First-principles data

[Ca(NH3)(H2O)7]²⁺(aq), SAPR coordination, 2S+1 = 1 by ωB97M-V/SMD//B3LYP-D4 with no outer waters => WBI of the Ca–N bond to ammonia 0.07, minimum Ca–water Wiberg bond order 0.05, max. WBI(Ca–OH2) 0.06